DFT results

When a neutral Zr vacancy in Zr2CoPt3Si4 in P-4m2 (40-atom cell) is calculated with PBEsol, the near-Fermi-level density of states (DOS, window half-width ≈ 0.4 eV) is 0.355 states/eV per atom and the highest spin moment of any atom is 0.000 Bohr magnetons. When a neutral Te antisite on the Y site (TeY) (next to 3 Se and 3 Te) in rhombohedral Y<sub>8</sub>PTe<sub>4</sub>Se<sub>3</sub> in R-3m (32 atoms/cell) is calculated with r²SCAN+SOC, the near-Fermi-level density of states (DOS, window half-width ≈ 0.4 eV) is 0.349 states/eV per atom. When a (0001) slab of rhombohedral Fe<sub>4</sub>Co<sub>3</sub> in R-3m (11.3 Å slab) is calculated with MEAM (force field), the surface energy per unit area is 2.6 J/m². When a (101) slab of tetragonal Nb<sub>3</sub>B<sub>2</sub> in P4/mbm (7.2 Å slab) is calculated with HSE06, the near-Fermi-level density of states (DOS, window half-width ≈ 0.2 eV) is 0.372 states/eV per atom. We ran PBEsol on Zr incorporated on the Ta sublattice (ZrTa) in hexagonal TaNbInC in P-6m2 (sublattice concentration 1/8) and found that its near-Fermi-level density of states (DOS, window half-width ≈ 0.4 eV) is 0.412 states/eV per atom. We ran r²SCAN+rVV10 on hexagonal TiMo<sub>2</sub>TaS<sub>8</sub> in P-6m2 and found that its near-Fermi-level density of states (DOS, window half-width ≈ 0.4 eV) is 0.293 states/eV per atom. We ran PBEsol on Sc incorporated on the La sublattice (ScLa) in monoclinic LaY<sub>5</sub>N<sub>6</sub> in C2/m (sublattice concentration 1/4) and found that its unit-cell parameter a is 5.996 Å, its unit cell dimension b is 10.39 Å, its c-axis lattice parameter is 5.997 Å, its average bond length at the dopant site (6 nearest neighbors) is 2.374 Å and its per-atom volume change ΔV/V<sub>0</sub> is -1.865 %. When a neutral Se antisite on the Te site (SeTe) (site 7 of 7) in trigonal ordered Zr<sub>0.75</sub>Ti<sub>0.25</sub>Se<sub>0.25</sub>Te<sub>1.75</sub> in P3m1 (36 atoms/cell) is calculated with r²SCAN+D3(BJ)-ATM, the near-Fermi-level density of states (DOS, window half-width ≈ 0.4 eV) is 0.379 states/eV per atom. We ran PBEsol on Au incorporated on the Co sublattice (AuCo) in tetragonal Mn<sub>2</sub>Fe<sub>5</sub>Co in I4/mmm (sublattice concentration 1/4) and found that its near-Fermi-level density of states (DOS, window half-width ≈ 0.4 eV) is 1.239 states/eV per atom, its spin polarization P close to the Fermi level is 30.24 %, its total magnetic moment per cell is 59.39 Bohr magnetons and its highest spin moment of any atom is 2.133 Bohr magnetons. We ran r2SCAN on orthorhombic ordered Hf<sub>0.5</sub>Zr<sub>0.5</sub>Cu<sub>3</sub> in Pmm2 and found that its unit-cell parameter a is 4.411 Å, its unit cell dimension b is 5.638 Å and its c-axis lattice parameter is 4.514 Å. When a neutral H interstitial defect (H<sub>i</sub>) in orthorhombic SrTcO<sub>3</sub> in Imma (30-atom supercell, elemental reference states) is calculated with PBEsol, the energy of formation is 1.1 eV. We ran LDA on rhombohedral Ti<sub>2</sub>PSe<sub>2</sub> in R-3m and found that its near-Fermi-level density of states (DOS, window half-width ≈ 0.2 eV) is 0.425 states/eV per atom. We ran r²SCAN+rVV10 on a (110) slab of cubic TiRuFeGe in F-43m (4.2 Å slab) (remark: doubtful) and found that its highest spin moment of any atom is 2.420 Bohr magnetons. When Cu incorporated on the In sublattice (CuIn) in damiaoite (PtIn<sub>2</sub>) (sublattice concentration 1/16) is calculated with r2SCAN, the unit-cell parameter a is 6.371 Å, the average bond length at the dopant site (4 nearest neighbors) is 2.746 Å and the per-atom volume change ΔV/V<sub>0</sub> is -1.536 %. When the neutral Cl vacancy (VCl) in cubic Fr<sub>2</sub>ScInCl<sub>6</sub> in Fm-3m (30-atom supercell, elemental reference states) is calculated with SCAN+rVV10 (remark: doubtful: it includes the strain energy of another functional's geometry), the energy of formation is 4.1 eV. We ran vdW-DF-C09 on Cr incorporated on the vanadium sublattice (Cr<sub>V</sub>) in cubic Cs<sub>2</sub>KVCl<sub>6</sub> in Fm-3m (sublattice concentration 1/4) (remark: doubtful: the average over energy may be far from the value at the Fermi level itself, and can even change the other way) and found that its near-Fermi-level density of states (DOS, window half-width ≈ 0.4 eV) is 0.313 states/eV per atom. We ran r2SCAN on monoclinic Al<sub>2</sub>PN in Cm (remark: doubtful) and found that its hole effective mass (harmonic mean over directions) is 0.704 m_0. When ZrTi6Sb6 in P6/mmm is calculated with PBEsol, the bulk modulus is 112 GPa. When Au substituting for Pd in TiPd2In in Fm-3m (1 in 16) is calculated with r2SCAN, the near-Fermi-level density of states (DOS, window half-width ≈ 0.4 eV) is 0.706 states/eV per atom. We ran HSE12s on a two-dimensional (2D) nanosheet of monoclinic Zr<sub>4</sub>SnSe<sub>10</sub> in C2/m (1-layer-thick film) and found that its ionization energy is 6.4 eV. When a sheet of Hf4TiSSe9 is calculated with HSE06, the EA is 5.0 eV. When tetragonal Nb<sub>5</sub>Ge<sub>2</sub>Sb in I4/mcm is calculated with HISS, the near-Fermi-level density of states (DOS, window half-width ≈ 0.4 eV) is 0.420 states/eV per atom. We ran r²SCAN+D3(BJ) on a (100) slab of tetragonal Rb<sub>2</sub>CuAuCl<sub>6</sub> in I4/mmm (14.0 Å slab) and found that its ionization energy is 6.1 eV. When a (010) film of AgCo2NiF8 (about 10 Å thick (on the ordered crystal's own axes)) is calculated with HISS (remark: not the ground state), the calculated band gap E<sub>g</sub> is 0.4 eV.